the study of adsorption in BEEF-vdW (on RPBE's structures) run on MgPd2Pb (space group I4/mmm), (114) surface, slab: large finished: spread of the adsorption energy of H over BEEF-vdW's ensemble = 0.10 eV, spread of the adsorption energy of CO over BEEF-vdW's ensemble = 0.12 eV, spread of the adsorption energy of H less that of CO over BEEF-vdW's ensemble = 0.06 eV
r²SCAN+rVV10 run on Ba2CdO3 (space group Imm2, #44) finished: formation energy = -2.30 eV per atom
DFT (r2SCAN) run on RhPdCu2ZnAl3 (space group P4/nmm) finished: magnetic moment = 0.00 μB per atom
r²SCAN+U run on rutile HfO2 finished: formation energy = -3.86 eV per atom; vs experiment: HfO2 (phase not stated): formation enthalpy -273.6 kcal/mol (298.15 K, combustion calorimetry)